{"formula": "RuAl", "sg": "Pm-3m", "case": "Mn migration by the vacancy mechanism, on Al's site, paired with a vacancy of Al", "xc": "optB86b-vdW on r2SCAN geometries", "remark": "not checked against measurements; the vacancy wasn't relaxed in its final electronic state", "solute-vacancy binding energy (positive if they attract) [eV]": -0.05}